{"compound": "La2Co2O5", "space_group": "Pnma", "method": "r²SCAN+U shifted to the HSE06 gap", "index of refraction for a-polarized light (589 nm)": 2.14, "index of refraction for b-polarized light (589 nm)": 2.16, "refractive index n_c at 589 nm": 2.17}
{"compound": "Ga2Se6Zn3", "space_group": "R3", "method": "DFT-HSE06", "calculated lowest direct bandgap [eV]": 2.23, "calculated SOC-corrected band gap [eV]": 2.14}